At the DD-r2SCAN level, a complex of the oxygen vacancy and tungsten replacing hafnium in monoclinic HfO2 (on a 3-coordinated O (⟨O–Hf⟩ = 2.08 Å), M = 2 μB (q = +2) and 1 μB (q = +1), metastable structure at q = +2, +1) (remark: the host also self-traps holes; such values missed their lab check) shows a vertical optical emission energy, defect to valence band, charge +1 before capture of 2.90 eV and a vertical optical ionization energy, hole to the valence band, initial charge state +2 of 4.86 eV. At the r2SCAN meta-GGA level, iron replacing hafnium in ordered Hf0.5Zr0.5O2 in No. 7 (total magnetic moment 5 μB for q = +1 and 6 μB for q = 0) (remark: the same atoms are lower as another defect; the spin is unsure; a lower electronic state was found; such energies were too low in their lab check) shows an E_em for electron capture at q = +1 (vertical, if radiative) of 2.81 eV. According to HSE06 hybrid DFT, Mg on Ga's site next to a vacancy of N in wurtzite GaN in P63mc (net spin 0 μB at charge +2 and 1 μB at charge +1) (remark: one charge is never the lowest (negative U); such energies were too low in their lab check) has an E_em for electron capture at q = +2 (vertical, if radiative) of 1.40 eV and a vertical optical ionization energy, hole to the valence band, initial charge state +2 of 1.81 eV. At the DD-r2SCAN level, a complex of oxygen in an interstitial position and substitutional platinum in Si (total magnetic moment 0 μB for q = 0 and 1 μB for q = -1) (remark: such values missed their lab check) shows an E_em for electron capture at q = 0 (vertical, if radiative) of 0.16 eV, a vertical optical ionization energy, electron to the conduction band, initial charge state -1 of 0.38 eV, a vertical optical emission energy, defect to valence band, charge -1 before capture of 0.77 eV and a vertical optical ionization energy, hole to the valence band, initial charge state 0 of 0.99 eV.